Computed values

According to PBEsol on HSE06 geometries, a Si vacancy (charge 0; 2.5 Å into the Si from the interface; nearest its centre are N at 1.5 Å, Si at 1.8 Å and Si at 2.1 Å) in a stack of Si3N4 film on the Si(001) substrate (remark: atoms' shifts narrowly missed their lab check; one small model of the interface; atoms move off their sites) has an initial-state shift in the 2p binding energy of one silicon atom caused by the defect centered 3.1 Å away of -0.61 eV, a defect-induced initial-state Si 2p binding-energy shift for one atom 3.3 Å from the defect center (lower-valued of 2 site types at that distance) of 0.18 eV, a defect-induced Si 2p XPS binding energy shift in the initial-state approximation for the one atom of the higher-valued of 2 types located 3.3 Å from the center of the defect of 0.31 eV, an initial-state shift in the 2p binding energy of one silicon atom caused by the defect centered 3.5 Å away of 0.36 eV, an initial-state shift in the 1s binding energy of one nitrogen atom caused by the defect centered 3.7 Å away of -0.03 eV and an initial-state shift in the 2p binding energy of one silicon atom caused by the defect centered 3.8 Å away of 0.00 eV.